Ag2CuTaTe4 (space group P-42m) by HSE06 → calculated direct gap Eg^dir 2.28 eV, density 6.32 g/cm3, energy above the convex hull of competing phases -2 meV/atom
K5Se3 (space group I4/m, #87) by HSE06 → calculated direct gap Eg^dir 1.69 eV, calculated band gap including spin-orbit coupling 1.54 eV
PdPtS2 (space group P4_2/m, #84) by HSE06 → calculated direct gap Eg^dir 0.86 eV
AgGaSTe (space group Cc, #9) by HSE06 → calculated direct gap Eg^dir 1.58 eV